{"formula": "orthorhombic GeSi3TaTi", "sg": "C222, No. 21", "xc": "PET-OMat-S (machine-learned potential)", "volume [Å³ per atom]": 14.9}
{"formula": "Ge2Sb2S5", "sg": "Cm", "xc": "GGA-PBEsol", "remark": "doubtful: the gap is so narrow that the bands may be crossed or inverted", "calculated smallest direct gap [eV]": 0.106}